Q: What does DFT (r2SCAN) give for LiBaHSe in #129 (carriers: holes, per-atom: 0.02)?
A: The superconducting temperature with 0.02 holes per atom in r2SCAN is 0.0 K, the superconducting temperature by anisotropic theory with 0.02 holes per atom in r2SCAN is 0.0 K, the electron-phonon coupling λ with 0.02 holes per atom in r2SCAN is 0.20 and the logarithmic mean energy of the phonons that couple with 0.02 holes per atom in r2SCAN is 17.2 meV.